DFT results

crystal & space group & case & method & remark & result \\
\hline
Mo$_{2}$Pt$_{2}$Se$_{5}$Te$_{3}$ & P3m1 & - & r2SCAN+rVV10 & - & bulk modulus B 39 GPa \\
Zn$_{3}$S$_{2}$Te & P6$_{3}$mc & - & AM05 & - & calculated band gap E$_{g}$ 0.40 eV \\
ZrAu$_{2}$Al & P6$_{3}$/mmc & -1.6% biaxial strain in the (0001) plane & EAM (force field) & - & average volume per atom 19.9 Å3/atom \\
CuAu$_{5}$In$_{2}$ & Pmm2 & - & r2SCAN meta-GGA & - & density of states within about 0.2 eV of the Fermi energy 0.309 states/eV per atom \\
Fe$_{3}$CoPd$_{4}$ & P4/mmm & - & EAM (force field) & without LO-TO splitting & top zone-centre optical mode 249 cm-1 \\
CsRbSn2O3 & R-3m & +3.6% shear strain between [1-100] and [0001] & MS2 & - & hole effective mass m$_{h}$* harmonically averaged over directions 0.254 m0 \\
Ca$_{2}$Ag & P$\bar{6}$2m & - & DFT (PBEsol) & doubtful & density of states within about 0.2 eV of the Fermi energy 0.706 states/eV per atom \\
ScTi2As & Cmcm & - & DFT (PBEsol) & - & net magnetization 0.07 μ_B/atom \\